Computed values

Crystal, Symmetry, Theory, "Energy of mixing ΔE_mix (reference states: Sb2InSe4Cl and Sb2InS4Cl, both in space group C2/m) [meV/atom]"
Sb4In2Se7SCl2, P1, PBEsol, 3.482